Calculated properties

DFT (PBEsol) run on Zr2Ti2GeSi [P4mm, No. 99] finished: single-crystal elastic constant C33 = 294.9 GPa, single-crystal elastic constant C44 = 86.19 GPa, VRH Poisson's ratio = 0.286, polycrystalline longitudinal sound velocity = 6.226 km s⁻¹, polycrystalline shear wave velocity = 3.407 km s⁻¹, Θ_D (elastic) = 436.6 K